{"formula": "HfWN2O2", "sg": "Pc, monoclinic", "case": "(010) surface plane, d_slab = 15.1 Å", "xc": "HSE06@PBE", "conduction band minimum below the vacuum level [eV]": 4.33}
{"formula": "SnSi2Ge3", "sg": "P3m1, trigonal", "case": "(11-20) surface plane, H-terminated 4.0 Å slab", "xc": "HSE", "conduction band minimum below the vacuum level [eV]": 2.61}